DFT results

| crystal | symmetry | functional | ν_H | polycrystalline P-wave velocity [km/s] | transverse elastic wave velocity in the polycrystal [km/s] | Debye characteristic temperature from elastic data [K] |
|---|---|---|---|---|---|---|
| orthorhombic Sc3Zr | #25 | GGA-PBEsol | 0.269 | 5.358 | 3.010 | 350.1 |
| cubic HfNb3CN3 | #221 | LDA | 0.280 | 7.597 | 4.199 | 629.7 |
| cubic Ba2GaSbO6 | #225 | HISS+SOC | 0.269 | 6.463 | 3.633 | 514.7 |
| cubic MgHfIrRh | #216 | HISS | 0.270 | 5.083 | 2.854 | 377.5 |